First-principles data

r2SCAN meta-GGA predicts that Ba$_2$Zn$_3$Ga$_4$Sn in P$\bar{4}$m2, tetragonal has a color coordinate L* of 80, a CIE 1976 a* coordinate of -1, a color parameter b* of -2 and a CIELAB chroma C* of 2.
r2SCAN meta-GGA gives Ba$_3$LaB$_{24}$ in P4/mmm, tetragonal an atomic volume of 11 Å^3/atom.
r2SCAN meta-GGA gives Cr$_2$Ni$_5$Ir$_2$ in P$\bar{1}$, triclinic an average partial charge on chromium by Bader partitioning of 0.88 e, an average partial charge on nickel by Bader partitioning of -0.06 e and an average partial charge on iridium by Bader partitioning of -0.73 e.
r2SCAN meta-GGA gives LaAg$_4$In$_2$ in I4/mmm, tetragonal (remark: metallic, and in good metals electrons carry most of the heat) an electron thermal conductivity k$_e$ at 300 K (WF law) of 29 W/(m·K), a ratio of bulk to shear moduli (K/G) of 2.69, a longitudinal wave velocity of 3.67 km s⁻¹, a shear sound velocity of 1.83 km s⁻¹, an average elastic wave velocity v$_m$ of 2.05 km s⁻¹, a θ$_D$ of 220 K and a κ$_{ph}$,min of 0.53 W/(m·K).